## interface of Zn0.8125Cd0.1875S0.1875Se0.8125 with ZnSe0.75S0.25, pseudomorphic on GaAs(001)
HSE06+SOC results
conduction band lineup (ZnSe0.75S0.25 measured from Zn0.8125Cd0.1875S0.1875Se0.8125): 0.229 eV
valence band lineup (Zn0.8125Cd0.1875S0.1875Se0.8125 measured from ZnSe0.75S0.25): 0.011 eV
theoretical Eg(Zn0.8125Cd0.1875S0.1875Se0.8125): 2.183 eV
theoretical Eg(ZnS0.25Se0.75): 2.423 eV